{"compound": "ferberite (WFeO4)", "system": "element: Fe", "method": "PBEsol+U+V (U and V by linear response)", "Eg (PBEsol+U+V) [eV]": 3.46}